DFT results

| formula | symmetry | system | method | result | measured |
|---|---|---|---|---|---|
| Pt$_{16}$GaCu$_{15}$ | R$\bar{3}$m, rhombohedral | - | HSE06 hybrid DFT | electronic DOS in a window of about ±0.4 eV centered on the Fermi energy 0.350 states/eV per atom | - |
| TiCo$_3$Al$_2$ (010) surface | Cmmm, orthorhombic | 18.3 Å slab | DFT (PBEsol) | magnetic moment per atom 0.04 Bohr magnetons per atom | - |
| AuBe5-type UPt$_5$ | - | - | DFT (PBEsol) | unit-cell edge length a 7.388 angstrom | a = 7.421 Å (AuBe5 type) |
| PtAu$_5$Cu$_6$ (001) surface | Immm, orthorhombic | 17.7 Å slab | r2SCAN+SOC | electronic DOS in a window of about ±0.2 eV centered on the Fermi energy 0.275 states/eV per atom | - |
| ZrTaC$_2$ (010) surface | Pmmn, orthorhombic | 6.8 Å slab | r2SCAN+rVV10 | electronic DOS in a window of about ±0.2 eV centered on the Fermi energy 0.283 states/eV per atom | - |
| BaTl$_2$Cr$_2$O$_8$ | R$\bar{3}$m, rhombohedral | neutral Ba self-interstitial (Ba$_{i}$), cell size N$_{atoms}$ = 26 | optB86b-vdW | net magnetic moment of the simulation cell (spin only) 2 μB; highest spin magnetic moment among all atomic sites 0.785 μB | - |
| La$_3$Pt$_2$In$_3$ | P$\bar{6}$2m, hexagonal | neutral La vacancy (VLa), 24-atom cell, μ$_i$ = μ$_i$(pure element) | PET-MAD-S 1.6 (machine-learned potential) | defect formation energy 3.50 eV | - |
| ZnSe | P42/mnm | (101) surface, 10.4 Å film | r2SCAN meta-GGA | electron affinity 3.60 eV | ZnSe (F-43m): electron affinity 4.09 eV (300 K) |